Simulation summary

compound	symmetry	system	method	result
tetragonal Sc4HfZrCo6	I4/mmm	-	PBEsol+DMFT	maximum long-time d-shell magnetic moment in the paramagnetic phase 0.362 μ_B; max. instantaneous d moment 1.457 μ_B; quasiparticle mass renormalisation 1.653
rhombohedral CrF3	R-3c	-	PBEsol+DMFT	maximum long-time d-shell magnetic moment in the paramagnetic phase 2.938 μ_B; max. instantaneous d moment 3.020 μ_B
orthorhombic Hf2TiAlC4	Pmmm	-	PBEsol+DMFT	maximum long-time d-shell magnetic moment in the paramagnetic phase 0.044 μ_B; max. instantaneous d moment 1.467 μ_B; quasiparticle mass renormalisation 1.006
tetragonal NbO2	P42/mnm	fixed TiO2 cell	PBEsol+DMFT	maximum long-time d-shell magnetic moment in the paramagnetic phase 0.202 μ_B; max. instantaneous d moment 1.465 μ_B; quasiparticle mass renormalisation 1.236
monoclinic Al3W2Mo	P2/m	-	PBEsol+DMFT	maximum long-time d-shell magnetic moment in the paramagnetic phase 0.082 μ_B; max. instantaneous d moment 1.720 μ_B; quasiparticle mass renormalisation 1.027
MoTlOCl4	C2	-	PBEsol+DMFT	maximum long-time d-shell magnetic moment in the paramagnetic phase 0.897 μ_B; max. instantaneous d moment 1.716 μ_B
monoclinic Fe2Pt3Co	C2/m	-	PBEsol+DMFT	maximum long-time d-shell magnetic moment in the paramagnetic phase 2.739 μ_B; max. instantaneous d moment 2.918 μ_B
tetragonal Cu2MnSiSe4	I-42m	(001)-plane biaxial strain: +1.6%	PBEsol+DMFT	maximum long-time d-shell magnetic moment in the paramagnetic phase 4.833 μ_B; max. instantaneous d moment 4.851 μ_B